Computed values

We ran PBEsol ΔSCF on r²SCAN+rVV10 geometries on a surface Ni atom (bonded to 4 Si, and to P of the adsorbate; 0.2 Å above the adsorbate-free surface's top heavy atom) beside intact adsorbed PH3 on bare NiSi (010) substrate (Pnma axes, b < a, c) (adsorbed at a surface density of 0.89 × 10¹⁴ per cm²) (remark: its lab check passed, but had no case like this; the thin slab distorts; the surface is metastable, as it has a lower form; at best metastable, as a reacted form is lower) and found that its ΔBE(Ni 2p3/2) vs. the substrate peak is -0.38 eV.